Calculated properties

Within rev-vdW-DF2//r2SCAN+rVV10, the reaction Zn* + 2 F* + 2 SiBr4(g) → Zn vacancy + ZnBr2(g) + 2 SiFBr3(g) at a top Zn atom (originally bonded to 4 F and 1 O) on fluorinated wurtzite ZnO(10-10), with 11.9 F per nm² (1.34 nm² cell) (remark: r2SCAN+rVV10 missed its lab check on which materials etch; the surface is metastable, as it has a lower form) is found to have an overall reaction energy per atom removed of -0.28 eV. Within DFT (LDA), rutile TiO2 with 1 O replaced by N and 1 interstitial hydrogen in a supercell of 8 formula units (most stable of the configurations tested, unstressed, monoclinic Cm, axes as in ideal rutile with a ≤ b) (remark: not checked against measurements; undoped rutile TiO2 comes out much too soft; includes local shifts around the defects) is found to have a mean polar displacement of Ti along a of 0.049 Å, a mean polar displacement of Ti along b of 0.024 Å, a mean polar displacement of Ti along c of 0.000 Å and an ionic polarization from formal charges of 11.0 μC/cm². Within ωB97M-V//ωB97X-D3(BJ), the gas-phase dissociation GeMe(OMe)⁻ → Ge(OMe)⁻ + CH3 (remark: not checked against measurements) is found to have a dissociation energy at 0 K of 2.51 eV. N trapped at a vacancy of Ni in NiSi in Pnma (N next to 3 Si and 1 Ni) was studied in DFT-r2SCAN, where its Bader charge of N equals -2.19 e and its Bader volume of N equals 12.6 Å³. Within HSE06 + Boltzmann transport with a constant mean free path, Ga3Ta5 in I4/mcm, #140 (r2SCAN-optimized geometry) (remark: the same calculation in r2SCAN missed its lab check; so anisotropic that a polycrystal's value can lie far from the mean) is found to have an ordinary weak-field Hall coefficient at 295 K (negative if electron-like) (field along a) of 7.70 ×10⁻¹⁰ m³/C, an ordinary weak-field Hall coefficient at 295 K (negative if electron-like) (field along c) of 5.49 ×10⁻¹⁰ m³/C and an ordinary weak-field Hall coefficient at 295 K (negative if electron-like) (averaged over directions) of 6.96 ×10⁻¹⁰ m³/C. the polar o-phase of Hf0.5Zr0.5O2 (Pca2_1) with Sn substituting 6.25% of the cations and 1.56% of the O sites left vacant without charge compensation (fully relaxed, one Hf15Zr15Sn2O63 special quasirandom structure (SQS), single-domain, x_1 along the long axis and x_3 along P, with P referenced to fluorite) was studied in DFT (LDA) (remark: not checked against measurements), where its piezoelectric constant d33 equals -2.7 pm/V, its piezoelectric constant d31 equals -1.9 pm/V, its piezoelectric constant d32 equals -2.7 pm/V, its piezoelectric constant d15 equals -2.4 pm/V, its piezoelectric constant d24 equals 8.2 pm/V and its piezoelectric constant d33,f of a clamped film (along c) equals -4.25 pm/V. Within PBEsol + Boltzmann transport, Pd2B in Pnnm, #58 (remark: the same calculation in r2SCAN missed its lab check) is found to have an electron mean free path at 295 K, as ρλ over the phonon-limited resistivity (along a) of 12.8 nm, an electron mean free path at 295 K, as ρλ over the phonon-limited resistivity (along b) of 10.3 nm, an electron mean free path at 295 K, as ρλ over the phonon-limited resistivity (along c) of 9.95 nm, a current-weighted electron mean free path at 295 K (along a) of 13.7 nm, a current-weighted electron mean free path at 295 K (along b) of 11.2 nm and a current-weighted electron mean free path at 295 K (along c) of 11.1 nm. Within B2GP-PLYP-D3(BJ)//ωB97X-D3(BJ), the gas-phase ion-pair formation e⁻ + ZrCp(NH2)3 → Zr(NH2)3⁺ + Cp⁻ + e⁻ (remark: not checked against measurements) is found to have a thermochemical threshold energy at 0 K of 8.18 eV. Within transition-state theory on HSE06-D3(BJ)//r2SCAN+rVV10, the reaction O-H* + Ru(EtCp)(dmpd) → O-Ru(EtCp)* + Hdmpd (Ru(EtCp)(dmpd) = (2,4-dimethylpentadienyl)(ethylcyclopentadienyl)ruthenium) on a-Ta2O5 slab with 4.7 surface OH per nm² (surface cell area 1.27 nm², p = 10 Pa) (remark: not checked against measurements; one patch of a glass that a learned potential made; the slab has a lower form; with estimated vibrations) is found to have a Arrhenius activation energy of desorption of the gaseous product (250 °C) of 1.74 eV and a log10 of the rate constant of desorption of the gaseous product in s⁻¹ (250 °C) of 2.8. Within PBEsol ΔSCF on r2SCAN+rVV10 geometries, an O atom (bonded to H and O) of intact adsorbed H2O2 on pristine Ir(111) (at a coverage of 0.98/nm²) (remark: not checked against measurements; at best metastable, as a reacted form is lower) is found to have a core-level O 1s binding-energy shift (relative to O bonded to H and O in gaseous H2O2, after adding the adsorbate-free surface's work function) of -3.70 eV. the reaction HN(CH3)2* → N(CH3)2* + H* on Al-terminated Al3Ti(110) was studied in optB88-vdW//rev-vdW-DF2 (remark: not checked against measurements), where its reaction energy (each species adsorbed separately) equals -0.18 eV. Within r2SCAN+rVV10 on r2SCAN geometries, an Al atom inserted into amorphous SiBCN containing 8% H (mean over the most stable site of each cell) (remark: not checked against measurements; the glass is a bond-switching model; the guest binds to a flaw of the glass in some cells; a charge between them is left out, as it didn't stay on the guest; inside a band) is found to have a transition level above valence band (+3/+1) of -0.04 eV.